Computed values

formula; system; theory; remark; result
oxidation of the Ge–Si bond in SiGe (modeled by the cluster Ge(SiH₃)₃-SiH₃) by H₂O₂ combined with NH₃ in aqueous solution; 3 additional explicit solvent waters, etchant standard state 1 mol/L, etchant pieces together from the start, non-lowest alternative, multistep oxidation; ωB97M-V/C-PCM//B3LYP-D4; "this method missed its lab check; ωB97M-V's barriers for Ge and SiGe are far above those from measured etch rates"; ΔG‡ at 25 °C (maximum rise in G from the reactants or any prior minimum) 74.7 kJ mol⁻¹
Si-H bond oxidation of Si(OH)₃-H by H₂O₂/NH₃ in water; 3 additional explicit water molecules, 1 M preassociated etchant, stepwise oxidation; LC-ωPBE-D3(BJ)/SMD//B3LYP-D4; this method missed its lab check; "ΔG‡ at 25 °C (maximum rise in G from the reactants or any prior minimum) 107.1 kJ mol⁻¹; log10 of the reaction rate per bond in 1/s from the Eyring equation at 25 °C with the preassociated etchant complex at 1 M -6.0"
scission of the Si-N bond of Si(NH₂)₃-NH₂ (a Si3N4 model cluster) by OH⁻ in aqueous solution; 6 added explicit waters, c(etchant) = 1 mol/L, along the associative path; LC-ωPBE-D3(BJ)/SMD//B3LYP-D4; "this method missed its lab check; ωB97M-V's Si-N barriers are far below those from measured etch rates"; "ΔG‡ at 25 °C (maximum rise in G from the reactants or any prior minimum) 51.4 kJ mol⁻¹; log10 of the pseudo-first-order Eyring rate constant per bond in s⁻¹ at 25 °C and 1 mol/L etchant 3.8"
reaction of SiF₃-SiH₃ with H₂O₂/HF in water (Si-Si bond oxidation, silicon cluster model); 3 additional explicit water molecules, 1 M preassociated etchant, stepwise oxidation; ωB97M-V/SMD//B3LYP-D4; this method missed its lab check; "ΔG‡ at 25 °C (maximum rise in G from the reactants or any prior minimum) 65.3 kJ mol⁻¹; log10 of the reaction rate per bond in 1/s from the Eyring equation at 25 °C with the preassociated etchant complex at 1 M 1.3"
Si–N bond cleavage in SiF₃-N(CH₃)₂ (a cluster model of SiCN) by HF in aqueous solution; with 3 extra explicit water molecules and 1 M etchant, via an associative route other than the lowest route identified; LC-ωPBE-D3(BJ)/SMD//B3LYP-D4; "this method missed its lab check; rough, as a constrained structure stands in for a saddle; ωB97M-V's Si-N barriers are far below those from measured etch rates"; ΔG‡ at 25 °C (maximum rise in G from the reactants or any prior minimum) 64.6 kJ mol⁻¹
Ga–O bond cleavage in GaF₂(H₂O)-OGa(OH)₂(H₂O) (a cluster model of Ga₂O₃) by HCl in aqueous solution; 3 additional explicit water molecules, 1 M preassociated etchant, incoming ligand binds to the metal first; ωB97M-V/C-PCM//B3LYP-D4; "this method missed its lab check; the metal has fewer neighbors than in many solids, so may react far more easily than its film; the metal may hold too few waters; ωB97M-V's barriers on metals are below measured ones; forms with a further bridge, which can be much lower, were left out"; "ΔG‡ at 25 °C (maximum rise in G from the reactants or any prior minimum) 47.2 kJ mol⁻¹; log10 of the reaction rate per bond in 1/s from the Eyring equation at 25 °C with the preassociated etchant complex at 1 M 4.5"
acid hydrolysis of the Si–O bond in the SiO₂ cluster model Si(OSiH₃)F₂-OSiH₃ by aqueous H₃O⁺; 2 added explicit waters, c(etchant) = 1 mol/L, along the associative path; LC-ωPBE-D3(BJ)/SMD//B3LYP-D4; "this method missed its lab check; a lower path may exist; probably too high, as the hydronium must stay beside the bond"; "ΔG‡ at 25 °C (maximum rise in G from the reactants or any prior minimum) 86.3 kJ mol⁻¹; log10 of the pseudo-first-order Eyring rate constant per bond in s⁻¹ at 25 °C and 1 mol/L etchant -2.3"
aqueous cleavage of the Zn-O bond of Zn(OH)(H2O)2-OZn(OH)(H2O)2 (a cluster model of an oxide of In, Ga, Zn or Sn, such as IGZO or ITO) by HO2⁻ (keeping its O-O bond); 1 M etchant, 3 more waters treated explicitly, bond from the metal to the incoming group forms first; PBE0-D3(BJ)/SMD//B3LYP-D4; "this method missed its lab check; the metal has fewer neighbors than in many solids, so may react far more easily than its film; the metal may hold too few waters; ωB97M-V's barriers on metals are below measured ones; forms with a further bridge, which can be much lower, were left out"; "ΔG‡ at 25 °C (maximum rise in G from the reactants or any prior minimum) 32.5 kJ mol⁻¹; log10 of the pseudo-first-order Eyring rate constant per bond in s⁻¹ at 25 °C and 1 mol/L etchant 7.1"
the aqueous oxidation of the Si-P bond of Si(OH)3-PH2 (a cluster model of phosphorus-doped silicon) by H2O2; 3 further explicit waters, etchant at 1 mol/L, a second alternative to the lowest path found, multistep oxidation; DLPNO-CCSD(T)/CBS//B3LYP-D4 plus ωB97M-V/SMD solvation; this method missed its lab check; ΔG‡ at 25 °C (maximum rise in G from the reactants or any prior minimum) 108.8 kJ mol⁻¹
Si–Ge oxidation by H₂O₂(aq) in SiGe modeled as the SiH₂(GeH₃)-GeH₃ cluster; 1 further explicit water, etchant at 1 mol/L, an alternative to the lowest path found, multistep oxidation; LC-ωPBE-D3(BJ)/SMD//B3LYP-D4; "this method missed its lab check; ωB97M-V's barriers for Ge and SiGe are far above those from measured etch rates"; ΔG‡ at 25 °C (maximum rise in G from the reactants or any prior minimum) 153.8 kJ mol⁻¹
oxidation of the Ge-Ge bond in the Ge(GeH₃)₃-GeH₃ cluster (a model for germanium) by CH3C(O)OOH in the presence of HF in aqueous medium; +3 explicit H2O, [preassociated etchant] = 1 M, one-step oxidation; ωB97M-V/C-PCM//B3LYP-D4; "this method missed its lab check; B3LYP-D4 and ωB97M-V disagree, so the saddle may be misplaced; probably too high, as this functional overestimates saddles with a long O-O bond; ωB97M-V's barriers for Ge and SiGe are far above those from measured etch rates"; "ΔG‡ at 25 °C (maximum rise in G from the reactants or any prior minimum) 162.5 kJ mol⁻¹; log10 of the reaction rate per bond in 1/s from the Eyring equation at 25 °C with the preassociated etchant complex at 1 M -15.7"
hydrolytic cleavage of the Si-C linkage of SiF₃-C₆H₅ by H₃O⁺(aq) (cluster model, low-k film as deposited or plasma-treated); with 3 extra explicit water molecules and 1 M etchant, via an associative route other than the lowest route identified; PBE0-D3(BJ)/SMD//B3LYP-D4; "this method missed its lab check; probably too high, as the hydronium must stay beside the bond"; ΔG‡ at 25 °C (maximum rise in G from the reactants or any prior minimum) 146.7 kJ mol⁻¹
hydrolysis of the Mo–O bond in the MoO₃ cluster model MoO₂(OH)-OMoO₂OH by H2O in aqueous solution; no further explicit solvent waters, etchant at 1 M, hydrolysis pathway; PBE0-D3(BJ)/SMD//B3LYP-D4; "this method missed its lab check; the metal has fewer neighbors than in many solids, so may react far more easily than its film; the metal may hold too few waters; ωB97M-V's barriers on metals are below measured ones; forms with a further bridge, which can be much lower, were left out"; "ΔG‡ at 25 °C (maximum rise in G from the reactants or any prior minimum) 35.1 kJ mol⁻¹; log₁₀(k_TST/s⁻¹) per bond (pure H₂O, 25 °C) 6.6"
the aqueous cleavage of the B-O bond of B(OH)2-OSi(OH)3 (a cluster model of borosilicate glass) by HF; 6 further explicit waters, etchant at 1 mol/L, associative path; LC-ωPBE-D3(BJ)/SMD//B3LYP-D4; this method missed its lab check; "ΔG‡ at 25 °C (maximum rise in G from the reactants or any prior minimum) 48.9 kJ mol⁻¹; log10 of the pseudo-first-order Eyring rate constant per bond in s⁻¹ at 25 °C and 1 mol/L etchant 4.2"
acid hydrolysis of the Ti–O bond in the TiO₂ cluster model Ti(OH)₃-OTi(OH)₃ by aqueous H₃O⁺; 1 M etchant, +6 explicit H2O, hydrolytic cleavage; r2SCAN-D4/SMD//B3LYP-D4; "this method missed its lab check; the metal has fewer neighbors than in many solids, so may react far more easily than its film; the metal may hold too few waters; ωB97M-V's barriers on metals are below measured ones; forms with a further bridge, which can be much lower, were left out"; "ΔG‡ at 25 °C (maximum rise in G from the reactants or any prior minimum) 59.2 kJ mol⁻¹; log10 of the pseudo-first-order Eyring rate constant per bond in s⁻¹ at 25 °C and 1 mol/L etchant 2.4"
cleavage of the Si–O bond of Si(OSiH₃)(CH₃)₂–OSiH₃, a molecular model of a low-κ organosilicate dielectric, by HF together with H₃PO₄ in water; microsolvated by 3 additional waters, 1 M etchant with its components preassociated, direct no-adduct channel other than the lowest identified; r2SCAN-D4/SMD//B3LYP-D4; this method missed its lab check; ΔG‡ at 25 °C (maximum rise in G from the reactants or any prior minimum) 82.2 kJ mol⁻¹
hydrolysis of the Si-Si bond in Si(SiH₃)(OH)₂-SiH₃ (a cluster model of silicon) in aqueous solution; neat H₂O, 6 added explicit H₂O, associative route other than the lowest-lying one located; ωB97M-V/C-PCM//B3LYP-D4; this method missed its lab check; ΔG‡ at 25 °C (maximum rise in G from the reactants or any prior minimum) 93.8 kJ mol⁻¹
Al–N bond cleavage in AlF₂(H₂O)-NHAl(OH)₂(H₂O) (a cluster model of AlN) by HF in aqueous solution; 1 M etchant, 3 more waters treated explicitly, bond from the metal to the incoming group forms first; LC-ωPBE-D3(BJ)/SMD//B3LYP-D4; "this method missed its lab check; the metal has fewer neighbors than in many solids, so may react far more easily than its film; the metal may hold too few waters; ωB97M-V's barriers on metals are below measured ones; forms with a further bridge, which can be much lower, were left out"; "ΔG‡ at 25 °C (maximum rise in G from the reactants or any prior minimum) 49.2 kJ mol⁻¹; log10 of the pseudo-first-order Eyring rate constant per bond in s⁻¹ at 25 °C and 1 mol/L etchant 4.2"
Sn–O bond cleavage in Sn(OH)₃-OSn(OH)₃ (a cluster model of SnO₂) by F⁻ in aqueous solution; alternative path (not the lowest found) with the incoming ligand adding to the metal first, 2 extra explicit waters, 1 M etchant; ωB97M-V/C-PCM//B3LYP-D4; "this method missed its lab check; the metal has fewer neighbors than in many solids, so may react far more easily than its film; the metal may hold too few waters; ωB97M-V's barriers on metals are below measured ones; forms with a further bridge, which can be much lower, were left out"; ΔG‡ at 25 °C (maximum rise in G from the reactants or any prior minimum) 48.9 kJ mol⁻¹
acid hydrolysis of the Zr–O bond in the ZrO₂ cluster model Zr(OH)F₂-OZr(OH)₃ by aqueous H₃O⁺; 1 M etchant, +3 explicit H2O, hydrolytic cleavage; ωB97M-V/SMD//B3LYP-D4; "this method missed its lab check; the metal has fewer neighbors than in many solids, so may react far more easily than its film; the metal may hold too few waters; ωB97M-V's barriers on metals are below measured ones; forms with a further bridge, which can be much lower, were left out"; "ΔG‡ at 25 °C (maximum rise in G from the reactants or any prior minimum) 57.1 kJ mol⁻¹; log10 of the pseudo-first-order Eyring rate constant per bond in s⁻¹ at 25 °C and 1 mol/L etchant 2.8"
aqueous Si–N bond breaking in Si(NHSiH₃)₃–NH₂ (model cluster for silicon nitride) by the HO₂⁻ ion without breaking its O–O bond; 3 added explicit waters, c(etchant) = 1 mol/L, along the associative path; ωB97M-V/SMD//B3LYP-D4; "this method missed its lab check; ωB97M-V's Si-N barriers are far below those from measured etch rates"; "ΔG‡ at 25 °C (maximum rise in G from the reactants or any prior minimum) 44.4 kJ mol⁻¹; log10 of the pseudo-first-order Eyring rate constant per bond in s⁻¹ at 25 °C and 1 mol/L etchant 5.0; log_10 of the per-bond second-order Eyring rate constant (M⁻¹ s⁻¹) at 25 °C in the dilute limit 5.0"
hydrolysis of the Sc–N bond in the ScN cluster model ScF₂(H₂O)-NHSc(OH)₂(H₂O) by H2O in aqueous solution; hydrolysis in pure water, 3 additional explicit water molecules; ωB97M-V/SMD//B3LYP-D4; "this method missed its lab check; the metal has fewer neighbors than in many solids, so may react far more easily than its film; the metal may hold too few waters; ωB97M-V's barriers on metals are below measured ones; forms with a further bridge, which can be much lower, were left out"; "ΔG‡ at 25 °C (maximum rise in G from the reactants or any prior minimum) 45.1 kJ mol⁻¹; log₁₀(k_TST/s⁻¹) per bond (pure H₂O, 25 °C) 4.9"
the aqueous cleavage of the Si-O bond of Si(CH3)2-O in the ring Si(CH3)2O(SiH2O) (a cluster model of a low-k organosilicate) by H3PO4; 3 further explicit waters, etchant at 1 mol/L, associative path; r2SCAN-D4/SMD//B3LYP-D4; this method missed its lab check; "ΔG‡ at 25 °C (maximum rise in G from the reactants or any prior minimum) 49.5 kJ mol⁻¹; log10 of the pseudo-first-order Eyring rate constant per bond in s⁻¹ at 25 °C and 1 mol/L etchant 4.1"
Ga–P bond cleavage in Ga(OH)₂(H₂O)-PH₂ (a cluster model of GaP) by H₃PO₄ in aqueous solution; 1 M etchant, 4 more waters treated explicitly, bond from the metal to the incoming group forms first; ωB97M-V/C-PCM//B3LYP-D4; "this method missed its lab check; the metal has fewer neighbors than in many solids, so may react far more easily than its film; the metal may hold too few waters; ωB97M-V's barriers on metals are below measured ones"; "ΔG‡ at 25 °C (maximum rise in G from the reactants or any prior minimum) 69.8 kJ mol⁻¹; log10 of the pseudo-first-order Eyring rate constant per bond in s⁻¹ at 25 °C and 1 mol/L etchant 0.6"